First-principles data

gaseous NC4H8⁻, singlet, anion of: the neutral radical of the pyrrolidino ligand by ωB97X-D3(BJ) → least positive Hirshfeld partial charge among the CH2 groups -0.13 e, highest net charge on an individual CH2 group from Hirshfeld population analysis -0.12 e, Hirshfeld charge on N -0.50 e
gaseous nPr⁻, singlet, anion of: propyl radical by ωB97X-D3(BJ) (remark: the ion is at best metastable) → least positive Hirshfeld partial charge among the CH2 groups -0.67 e, highest net charge on an individual CH2 group from Hirshfeld population analysis -0.17 e, CH3 group charge (Hirshfeld) -0.16 e